Calculated properties

BaSrH2Se (space group No. 63)
functional: r2SCAN
VB1–VB2 splitting: 0.31 eV

orthorhombic perovskite potassium cadmium fluoride
functional: r2SCAN
VB1–VB2 splitting: 0.00 eV

Cs4K3NaF8 (space group No. 166)
functional: r2SCAN
VB1–VB2 splitting: 0.00 eV

C6H16Cl4N4Pt (space group No. 14)
functional: r²SCAN+rVV10
VB1–VB2 splitting: 0.00 eV

MgAl2GeO6 (space group No. 15)
functional: r2SCAN
VB1–VB2 splitting: 0.48 eV

SrZnS2 (space group Pnma)
functional: r2SCAN
VB1–VB2 splitting: 0.00 eV

KNaPrTaO5 (space group No. 129)
functional: r2SCAN
VB1–VB2 splitting: 0.36 eV

Ba2Zn2O2TeSe (space group No. 156)
functional: r2SCAN
VB1–VB2 splitting: 0.00 eV